DFT results

Ta(CH3C(CH2)(CH3)N) adsorbed on N-terminated ε-TaN(10-11) | rev-vdW-DF2 | internal Ta-N bond length of the adsorbate 1.93 Å | internal C-N bond length of the adsorbate 1.46 Å